DFT results

AgSr2Sb in Fm-3m, no. 225 by r2SCAN+rVV10 => theoretical least direct gap with spin-orbit coupling 0.43 eV
InAg2Ca2 in P4/mbm, no. 127 by DFT-r2SCAN => reflectance (450 nm) 58 %, reflectance (550 nm) 66 %, reflectance (633 nm) 64 %, reflectance (650 nm) 66 %
La6GeP2Se3 in C2/m, no. 12 by r2SCAN+rVV10 => mean Bader basin volume (La) 23.1 Å³, mean Bader basin volume (Ge) 35.2 Å³, mean Bader basin volume (P) 32.8 Å³, mean Bader basin volume (Se) 34.0 Å³
Sn2ZnBa8 in C2/m, no. 12 by DFT-r2SCAN => states at Fermi level with spin-orbit coupling 0.37 per eV per atom
AgTaO3 in P4/mbm by DFT-r2SCAN => bulk over shear modulus 1.92, longitudinal sound speed 5.93 km/s, transverse sound speed 3.29 km/s, mean sound speed 3.66 km/s, Debye temperature 474 K, minimum lattice thermal conductivity 1.3 W/(m K)
Hg3HfS2Cl6 in P21/c by r2SCAN+rVV10 shifted to the HSE06 gap => refractive index at long wavelengths 2.12, electronic permittivity 4.50, refractive index at 589 nm 2.20, birefringence at long wavelengths 0.117, birefringence at 589 nm 0.134, Abbe number 20
AlCu6Ca12 in Im-3, no. 204 by DFT-r2SCAN => states at the Fermi level 0.74 per eV per atom
Cs2AsH in Cmcm by DFT-r2SCAN => r2SCAN gap without the coupling 1.22 eV
Zn4RhLa5 in P4/mmm, no. 123 by DFT-r2SCAN => wavelength (dip in reflectance) 630 nm, reflectance (dip in reflectance) 54 %
Bi2MnPtO8 in Cmmm by DFT-r2SCAN => mean Bader basin volume (Bi) 14.2 Å³, mean Bader basin volume (Mn) 7.7 Å³, mean Bader basin volume (Pt) 13.4 Å³, mean Bader basin volume (O) 12.5 Å³
PtCaTeO6 in P-31c, no. 163 by DFT-r2SCAN => electrons per atom (filled shells, O 2p) 5.0, band centre from the valence band top (filled shells, O 2p) -3.27 eV
AuPt2Rh in P4/mmm, no. 123 by DFT-r2SCAN => net moment 0.48 μB per atom
Mg4ScCa3 in P4/mmm, no. 123 by DFT-r2SCAN => reflectance (450 nm) 53 %, reflectance (550 nm) 54 %, reflectance (633 nm) 57 %, reflectance (650 nm) 58 %
Cs7Fe4Te8 in Cc by DFT-HSE06 => theoretical least direct gap 1.51 eV, theoretical band gap with spin-orbit coupling 1.41 eV
AuHf2P in R-3m, no. 166 by DFT-r2SCAN => permittivity at 633 nm (ε1) -2.8, permittivity at 633 nm (ε2) 18
Al3Au4CuLa2 in P-4m2, no. 115 by DFT-r2SCAN => shear modulus 25.8 GPa, Young's modulus 71.4 GPa, Poisson ratio 0.38, density 9.76 g/cm³, hydrostatic bulk modulus 102 GPa, universal anisotropy index 0.98